Calculations on Ga4Al2As5P (C222) with PBEsol yield an empirically estimated Vickers hardness of 6.521 GPa, a longitudinal wave speed c_L in a polycrystal of 5.327 km/s, a transverse elastic wave velocity in the polycrystal of 3.068 km/s and a Debye temperature from elastic constants of 360.5 K.

With GFN1-xTB (tight binding), we obtain for Ge7C (P-43m) an empirically estimated Vickers hardness of 5.513 GPa, a longitudinal wave speed c_L in a polycrystal of 5.107 km/s, a transverse elastic wave velocity in the polycrystal of 2.680 km/s and a Debye temperature from elastic constants of 322.2 K.